crystal	space group	system	functional	remark	result
Mg₂ZnS₃	Cc	Zn-site vacancy, in the growth that favours it most	r²SCAN with HSE06 band edges	further charges may be stable	formation energy at the VBM for charge state +4 1.66 eV; formation energy at the VBM for charge state +3 1.27 eV; formation energy at the VBM for charge state +2 1.08 eV; formation energy at the VBM for charge state 0 3.14 eV; formation energy at the VBM for charge state -1 3.97 eV; formation energy at the VBM for charge state -2 6.12 eV
BaLa2PtO5	P4/mbm	Zr on La's site	r²SCAN with HSE06 band edges	further charges may be stable	zero-phonon line for hole capture in charge state -1 2.68 eV; lattice relaxation energy for hole capture by the -1 charge state 1.33 eV; average phonon energy for hole capture in charge state -1 40 meV; HR factor S, lower limit (h⁺ capture, charge state -1) 33.1; classical hole capture barrier (q = -1) 0.35 eV; emission maximum assuming radiative hole capture by a center of charge -1 1.35 eV
InGaZnO₄	P2/m	Ga–W complex (Ga_Zn–W_In), an ordered alloy	HSE06	Ga_Zn–W_In(+4) may not be converged	spin magnetic moment in the +4 charge state 0 Bohr magnetons
AgMg₂InTe₄	I4̄2m	(101) facet, terminated by half a plane of Ag, with Te beneath, from the bulk band edges	HSE06	-	ionisation energy 5.87 eV